r²SCAN+U+rVV10 predicts that vanadium oxysulfate [Cc] has a ΔHf of -1.92 eV per atom. Measurements on VO(SO4) (phase not stated) find a formation enthalpy of -312.5 kcal/mol (298 K). r2SCAN meta-GGA gives Ta3GaGe4As [C2] a ΔHf of -0.22 eV per atom. r2SCAN meta-GGA predicts that Ca2SeS [Pmmn] has a ΔHf of -2.30 eV per atom. r2SCAN meta-GGA gives Mo4N5 (molybdenum nitride) [P63mc] a ΔHf of -0.44 eV per atom. r2SCAN meta-GGA predicts that SrMgSi (strontium magnesium silicide) [P4/nmm] has a ΔHf of -0.48 eV per atom. r2SCAN meta-GGA predicts that ZrTa2AlC2 [P63/mmc] has a ΔHf of -0.74 eV per atom. r²SCAN+rVV10 predicts that Hf2O3Te [Pcca] has a ΔHf of -3.08 eV per atom. r2SCAN meta-GGA predicts that Zr2Fe2GeSi [P-6] has a ΔHf of -0.64 eV per atom. r²SCANh gives SrZn15S16 (strontium zinc sulfide) [Pm] a ΔHf of -1.08 eV per atom. r2SCAN meta-GGA gives CsAlO(TeO3) [Pnma] a ΔHf of -2.10 eV per atom. r²SCAN+rVV10 gives intermetallic Hf9PdZn3Pb [P4mm] a ΔHf of -0.25 eV per atom. r²SCAN+rVV10 predicts that palladium disulfide [P21/c] has a ΔHf of -0.34 eV per atom. Measurements on PdS2 (Pbca) find a formation enthalpy of -81.2 kJ/mol (298 K).